| Formula | System | Functional | Remark | Segregation energy from its most stable site in bulk RuAl (negative if bound) (mean per solute atom) [eV] |
|---|---|---|---|---|
| S at the asymmetric 52.2° grain boundary (3 -4 0)/(2 -11 10) (Σ75) in CsCl-type RuAl | lowest arrangement found, 3.0 solute atoms per nm² | DFT (PBEsol) | not checked against measurements; the solute changed the boundary's structure | -3.90 |